Simulation summary

Compound & Symmetry & Functional & Remark & Electronic contribution to the Pockels coefficient r$_{51}$ [pm/V] & Electronic contribution to the Pockels coefficient r$_{13}$ [pm/V] & Electronic contribution to the Pockels coefficient r$_{33}$ [pm/V] & Electronic contribution to the Pockels coefficient r$_{41}$ [pm/V] \\
\hline
Rb$_{4}$CdV$_{5}$O$_{15}$Cl & P4, no. 75 & r²SCAN & signs depend on the cell's orientation & -1.90 & -1.48 & -0.40 & 0.00 \\